{"compound": "WMoSSe3", "space_group": "Pmc21", "system": "free-standing 2D crystal, 2-layer stack", "method": "rVV10", "cleavage energy [J/m2]": 0.48}